DFT results

According to r2SCAN, Cu₃Ni (Pm3̄m) has a bulk modulus K of 179 GPa.
At the r2SCAN+rVV10 level, As₄CdGe₂Zn (I4̄) shows a bulk modulus K of 68 GPa.
According to r2SCAN, InZr₃ (P6₃/mmc) has a bulk modulus K of 101 GPa.
At the r2SCAN level, BFeSi (C2/m) shows a bulk modulus K of 213 GPa.